First-principles data

At the DFT-PBEsol level, the v_Sn⁰ defect in ordered Sn0.25Ge0.75 [P63mc, #186] (Sn-rich environment, 32 atoms per supercell) (remark: doubtful) shows an E_f of 2.01 eV.
At the DFT-PBE level, the v_Cl⁰ defect in PbFCl-type BaFCl (24-atom cell, μ_i = μ_i(pure element)) shows an E_f of 4.47 eV.
At the MACE-MPA-0 (machine-learned potential) level, the W_Se⁰ defect in ordered WS1.5Se0.5 [P3m1, #156] (24-atom cell, μ_i = μ_i(pure element)) (remark: doubtful: it includes the strain energy of another functional's geometry) shows an E_f of 4.50 eV.
According to SevenNet-0 (machine-learned potential), the v_In⁰ defect (site 3 of 4) in In4GaAlN6 [P3m1, #156] (36-atom cell, μ_i = μ_i(pure element)) has an E_f of 5.86 eV.
At the SevenNet-l3i5 (machine-learned potential) level, the Se_Te⁰ defect (site 3 of 3) in ordered Sb2Se1.5Te1.5 [P1, #1] (30-atom cell, μ_i = μ_i(pure element)) shows an E_f of -0.14 eV.
At the optB88-vdW level, the v_Pt⁰ defect in C1b MnPtSb (24-atom cell, μ_i = μ_i(pure element)) (remark: doubtful: it includes the strain energy of another functional's geometry) shows an E_f of 1.76 eV.
According to MEAM (force field), a neutral C interstitial in bct C [I4/mmm] (32-atom cell, from the pure elements) has an E_f of 5.52 eV.
According to DFT-PBEsol, the v_Zn⁰ defect in zinc oxide (ZnO) [I4/mmm, #139] ((001) biaxial strain ε = -0.8%, 32-atom cell, Zn-rich limit) has an E_f of 3.76 eV.
At the DFT-PBEsol level, the v_Ca⁰ defect in CaPt3O4 [Pm-3n, #223] (32-atom cell, μ_i = μ_i(pure element)) (remark: doubtful: it includes the strain energy of another functional's geometry) shows an E_f of 4.98 eV.
According to revPBE, a neutral Hf vacancy in SrHfRu2Si2 [P4mm] (24-atom cell, from the pure elements) (remark: doubtful: it includes the strain energy of another functional's geometry) has an E_f of 1.43 eV.
At the WC level, the v_C⁰ defect (site 3 of 6) in PbSi5C6 [P3m1, #156] (36-atom cell, μ_i = μ_i(pure element)) (remark: doubtful: it includes the strain energy of another functional's geometry) shows an E_f of 2.46 eV.
According to DFT-r2SCAN, a neutral O vacancy (site 3 of 8) in SiO2 [P1] (24-atom cell, O-rich) (remark: doubtful: it includes the strain energy of another functional's geometry) has an E_f of 6.08 eV.
According to SevenNet-l3i5 (machine-learned potential), a neutral Ga vacancy (site 1 of 3) in Ga3AlO6 [Cm] (30-atom cell, from the pure elements) has an E_f of 9.09 eV.
According to DFT (LDA), the Ga_N⁰ defect (site 1 of 3) in GaAl5N6 [P31m, #157] (36-atom cell, μ_i = μ_i(pure element)) (remark: doubtful: it includes the strain energy of another functional's geometry) has an E_f of 9.68 eV.
At the DFT-PBEsol level, the N_i⁰ defect in NiAl7 [C2/m, #12] (32-atom cell, μ_i = μ_i(pure element)) shows an E_f of -0.36 eV.
At the DFT-PBEsol level, the Co_Sc⁰ defect (4-fold site) in ScCoTe [P-43m, #215] (24-atom cell, μ_i = μ_i(pure element)) shows an E_f of 2.67 eV.
At the DFT-PBE level, the v_Sb⁰ defect (site 1 of 6) in ordered Ga0.5Al0.5Sb [P3m1, #156] (36-atom cell, μ_i = μ_i(pure element)) (remark: doubtful: it includes the strain energy of another functional's geometry) shows an E_f of 1.80 eV.
According to optB86b-vdW, the v_Hf⁰ defect in ordered Hf0.5Zr0.5O2 [P-4m2, #115] (referenced to the elemental phases, 48 atoms per supercell, biaxial ε_∥ = +2.4% in (001)) (remark: doubtful: it includes the strain energy of another functional's geometry) has an E_f of 16.38 eV.
According to SevenNet-0 (machine-learned potential), a neutral O vacancy in Ca3Cu2O4Cl2 [I4/mmm] (44-atom cell, from the pure elements) has an E_f of 2.26 eV.
According to DFT-PBE, a neutral Ni-on-Ge antisite (next to 4 Hf, 4 Ni and 1 Pd) in HfPdNi2Ge2 [P4mm] (24-atom cell, from the pure elements) (remark: doubtful: it includes the strain energy of another functional's geometry) has an E_f of 0.36 eV.
At the DFT (LDA) level, a neutral Te-on-Se antisite (site 4 of 4) in Pt3TeSSe4 [Cm] (27-atom cell, from the pure elements) (remark: doubtful: it includes the strain energy of another functional's geometry) shows an E_f of 0.27 eV.
At the DFT (LDA) level, the Mn_Ti⁰ defect in Sr2TiMnO6 [I4/m, #87] (40-atom cell, μ_i = μ_i(pure element)) shows an E_f of 5.29 eV.
According to DFT-PBE, the v_Te⁰ defect (next to 2 Bi and 1 Sb) in a sheet of BiSbSeTe2 (20-atom cell, μ_i = μ_i(pure element)) has an E_f of 1.37 eV.
At the PET-OMAD-S (machine-learned potential) level, the v_Te⁰ defect (6-fold site) in PbGe2SeTe2 [P3m1, #156] (24-atom cell, μ_i = μ_i(pure element)) shows an E_f of 2.09 eV.
At the DFT-PBE level, the v_Hf⁰ defect in HfZr2CN2 [P3m1, #156] (24-atom cell, μ_i = μ_i(pure element)) shows an E_f of 5.13 eV.
According to DFT-PBEsol, the v_Mo⁰ defect (next to 4 Mo and 4 W) in ordered W0.25Mo0.75 [P4/mmm, #123] (W-rich environment, 32 atoms per supercell) has an E_f of 3.13 eV.
At the DFT-r2SCAN level, the Na_i⁰ defect in thenardite (sodium sulfate) (42-atom cell, μ_i = μ_i(pure element)) shows an E_f of 3.33 eV.
At the PBE+D3 level, the As_i⁰ defect in As2Sb2SeTe5 [Cm, #8] (30-atom cell, μ_i = μ_i(pure element)) (remark: doubtful: it includes the strain energy of another functional's geometry) shows an E_f of 1.09 eV.
According to DFT (LDA), the v_Te⁰ defect (site 4 of 7) in WMo3STe7 [Pm, #6] (48-atom cell, μ_i = μ_i(pure element)) (remark: doubtful: it includes the strain energy of another functional's geometry) has an E_f of 2.78 eV.
According to DFT-PBE, a neutral Al-on-Ga antisite in AlGaN2 [R-3m] (28-atom cell, from the pure elements) has an E_f of -2.47 eV.
At the DFT (LDA) level, the Si_Pt⁰ defect (next to 2 Ge, 4 Pt and 4 Si) in ordered PtGe0.5Si0.5 [Pmc21, #26] (32-atom cell, μ_i = μ_i(pure element)) shows an E_f of 2.69 eV.
At the DFT-PBE level, a neutral S vacancy (next to 1 Nb and 2 W) in a sheet of NbWS4 (36-atom cell, from the pure elements) shows an E_f of 2.72 eV.